Within r2SCAN meta-GGA, an O vacancy with added H and Cl near the interface of SiO2 on Si(001) (model 2) (0.8 Å on the silicon side of interface no. 1) (remark: one site in one model; not checked against measurements) is found to have a passivation energy relative to free H and Cl atoms (positive for binding), charge state 0 unchanged of 4.86 eV, a binding energy (positive if bound) relative to a free H atom and a free Cl atom (Fermi level at the VBM of Si) of 4.86 eV, a binding energy (positive if bound) relative to a free H atom and a free Cl atom (Fermi level at mid-gap of Si) of 4.86 eV and a binding energy (positive if bound) relative to a free H atom and a free Cl atom (Fermi level at the CBM of Si) of 4.86 eV. Interstitial C in γ-InSe (R3m) was studied in r²SCAN+rVV10 with HSE06 band edges (remark: a lower state may be missing; a charge may not be stable), where its (+/0) thermodynamic transition level above the valence band edge equals 0.26 eV, its (+/0) thermodynamic transition level below the conduction band edge equals 0.90 eV, its (0/-) thermodynamic transition level above the valence band edge equals 0.47 eV and its (0/-) thermodynamic transition level below the conduction band edge equals 0.69 eV. Within HSE06 hybrid DFT, the N-Cu pair (N_{O}–Cu_{i}) in alpha-Al2O3 (R-3c) (charge +3, spin 3/2, about C1 symmetry, nucleus: O with 4 Al at 1.90 to 2.12 Å and 1 Cu at 1.91 Å, 2.73 Å from the atom with the most spin) is found to have an isotropic hyperfine parameter a for ¹⁷O of -14.2 MHz, an anisotropic ¹⁷O hyperfine coupling constant b (A∥ = a + 2b) of -10.7 MHz, a ¹⁷O CQ of -3.54 MHz, an EFG asymmetry parameter η of 0.68, a spin density integrated over the atom's Voronoi cell of 0.170 electrons and a s contribution to the site's PAW-sphere spin magnetisation of 0.006 electrons. Within PBE0-D3(BJ)//ωB97X-D3(BJ), the gas-phase dissociative electron attachment e⁻ + La(allyl)3 → La(allyl)2 + allyl⁻ (remark: not checked against measurements) is found to have an Eth (thermochemical, 0 K) of 2.46 eV.